Computed values

r2SCAN meta-GGA run on GaBa3N (No. 62) finished: ρ_calc = 4.93 g/cm³, cohesive energy Ec = 3.18 eV atom⁻¹, N(EF) = 0.385 per eV per atom
r2SCAN meta-GGA run on Heusler GaTiNi2 finished: ρ_calc = 7.87 g/cm³, energy above the convex hull of competing phases = -40 meV atom⁻¹, cohesive energy Ec = 4.75 eV atom⁻¹, N(EF) = 0.84 per eV per atom
r2SCAN meta-GGA run on Cd2Li2O3 (No. 12) finished: ρ_calc = 5.77 g/cm³, energy above the convex hull of competing phases = 55 meV atom⁻¹, cohesive energy Ec = 3.49 eV atom⁻¹
r2SCAN meta-GGA run on ordered ZnTe0.2Se0.8 (No. 119) finished: ρ_calc = 5.37 g/cm³, energy above the convex hull of competing phases = 15 meV atom⁻¹, cohesive energy Ec = 2.75 eV atom⁻¹
r2SCAN+rVV10 run on Ba3ZnB5O10(PO4) (Pmn21) finished: ρ_calc = 4.39 g/cm³, energy above the convex hull of competing phases = 2 meV atom⁻¹, cohesive energy Ec = 6.34 eV atom⁻¹
r2SCAN+rVV10 run on InBa4SbO8 (No. 65) finished: ρ_calc = 6.60 g/cm³, energy above the convex hull of competing phases = -52 meV atom⁻¹, cohesive energy Ec = 5.27 eV atom⁻¹
r2SCAN+rVV10 run on BiMgScSe4 (P2/m) finished: ρ_calc = 5.76 g/cm³, energy above the convex hull of competing phases = 85 meV atom⁻¹, cohesive energy Ec = 3.97 eV atom⁻¹
r2SCAN meta-GGA run on Ti9ScCuN9 (No. 2) finished: ρ_calc = 5.46 g/cm³, cohesive energy Ec = 6.31 eV atom⁻¹, N(EF) = 0.38 per eV per atom
r2SCAN meta-GGA run on Ni9Co3Ti4 (No. 187) finished: ρ_calc = 8.14 g/cm³, energy above the convex hull of competing phases = 23 meV atom⁻¹, cohesive energy Ec = 5.05 eV atom⁻¹, N(EF) = 0.33 per eV per atom
r2SCAN meta-GGA run on La4SiO2 (No. 63) finished: ρ_calc = 6.43 g/cm³, energy above the convex hull of competing phases = 59 meV atom⁻¹, cohesive energy Ec = 5.68 eV atom⁻¹, N(EF) = 0.43 per eV per atom
r2SCAN+U run on MnFeO(BO3) (Pnma) finished: ρ_calc = 4.32 g/cm³
r2SCAN+rVV10 run on MnMg3Te4 (No. 31) finished: ρ_calc = 4.03 g/cm³, energy above the convex hull of competing phases = 14 meV atom⁻¹, cohesive energy Ec = 3.27 eV atom⁻¹
r2SCAN meta-GGA run on BeCdSe2 (No. 122) finished: ρ_calc = 5.23 g/cm³, energy above the convex hull of competing phases = 28 meV atom⁻¹, cohesive energy Ec = 3.31 eV atom⁻¹
r2SCAN meta-GGA run on Cr2Rb2O7 (No. 2) finished: ρ_calc = 3.28 g/cm³, energy above the convex hull of competing phases = -26 meV atom⁻¹, cohesive energy Ec = 4.61 eV atom⁻¹; vs expt.: density 3.125 g/cm³ (triclinic)
r2SCAN meta-GGA run on Ru4CaAs12 (No. 204) finished: ρ_calc = 7.18 g/cm³, energy above the convex hull of competing phases = 23 meV atom⁻¹, cohesive energy Ec = 4.08 eV atom⁻¹, N(EF) = 0.32 per eV per atom
r2SCAN meta-GGA run on Pt5Mo (No. 65) finished: ρ_calc = 19.41 g/cm³, energy above the convex hull of competing phases = 40 meV atom⁻¹, cohesive energy Ec = 5.88 eV atom⁻¹
r2SCAN meta-GGA run on CuSc2Se (No. 63) finished: ρ_calc = 5.05 g/cm³, energy above the convex hull of competing phases = 18 meV atom⁻¹, cohesive energy Ec = 4.65 eV atom⁻¹, N(EF) = 0.53 per eV per atom
r2SCAN meta-GGA run on Ir4SrGe5As (No. 23), spin polarization neglected finished: ρ_calc = 10.72 g/cm³, cohesive energy Ec = 5.19 eV atom⁻¹, N(EF) = 0.458 per eV per atom
r2SCAN meta-GGA run on V7TaIn24O56 (No. 42) finished: ρ_calc = 6.55 g/cm³, energy above the convex hull of competing phases = 72 meV atom⁻¹, cohesive energy Ec = 4.96 eV atom⁻¹
r2SCAN+rVV10 run on Nb3CuO8 (No. 14) finished: ρ_calc = 5.69 g/cm³, energy above the convex hull of competing phases = 15 meV atom⁻¹, cohesive energy Ec = 6.53 eV atom⁻¹
r2SCAN meta-GGA run on ScAsTe (P4/nmm) finished: ρ_calc = 6.12 g/cm³, energy above the convex hull of competing phases = 73 meV atom⁻¹, cohesive energy Ec = 4.14 eV atom⁻¹, N(EF) = 0.32 per eV per atom
r2SCAN+rVV10 run on WYN2 (No. 62) finished: ρ_calc = 10.51 g/cm³, energy above the convex hull of competing phases = -40 meV atom⁻¹, cohesive energy Ec = 6.92 eV atom⁻¹, N(EF) = 0.06 per eV per atom
r2SCAN meta-GGA run on In2BaO4 (No. 62) finished: ρ_calc = 7.20 g/cm³, energy above the convex hull of competing phases = -18 meV atom⁻¹, cohesive energy Ec = 4.77 eV atom⁻¹
r2SCAN meta-GGA run on MoTi3C3 (No. 63) finished: ρ_calc = 5.81 g/cm³, energy above the convex hull of competing phases = 81 meV atom⁻¹, cohesive energy Ec = 6.83 eV atom⁻¹, N(EF) = 0.28 per eV per atom
r2SCAN+rVV10 run on ordered Ga0.5Al0.5N (No. 33) finished: ρ_calc = 4.78 g/cm³, cohesive energy Ec = 5.29 eV atom⁻¹
r2SCAN+U run on TaTi4Ca4NaSi5O25 (No. 1) finished: ρ_calc = 3.90 g/cm³, energy above the convex hull of competing phases = 2 meV atom⁻¹
r2SCAN+rVV10 run on Bi2Pb2Se5 (No. 164) finished: ρ_calc = 7.82 g/cm³, energy above the convex hull of competing phases = 3 meV atom⁻¹, cohesive energy Ec = 3.29 eV atom⁻¹
r2SCAN meta-GGA run on ZnAc (No. 221) finished: ρ_calc = 8.17 g/cm³, energy above the convex hull of competing phases = -12 meV atom⁻¹, cohesive energy Ec = 2.77 eV atom⁻¹, N(EF) = 0.83 per eV per atom
r2SCAN meta-GGA run on Sc2Rh5Te (Pbam) finished: ρ_calc = 9.75 g/cm³, energy above the convex hull of competing phases = -33 meV atom⁻¹, cohesive energy Ec = 5.51 eV atom⁻¹, N(EF) = 0.46 per eV per atom
r2SCAN meta-GGA run on Eu3Ge5 (No. 63) finished: ρ_calc = 7.33 g/cm³, energy above the convex hull of competing phases = -9 meV atom⁻¹, cohesive energy Ec = 3.93 eV atom⁻¹, N(EF) = 0.55 per eV per atom
r2SCAN meta-GGA run on ferroelectric NbLiO3 (No. 161) finished: ρ_calc = 4.64 g/cm³, energy above the convex hull of competing phases = -27 meV atom⁻¹, cohesive energy Ec = 6.10 eV atom⁻¹; vs expt.: density 4.64 g/cm³ (trigonal, X-ray density)
r2SCAN+rVV10 run on La2SbI2 (No. 166) finished: ρ_calc = 5.55 g/cm³, energy above the convex hull of competing phases = -33 meV atom⁻¹, cohesive energy Ec = 4.48 eV atom⁻¹, N(EF) = 0.36 per eV per atom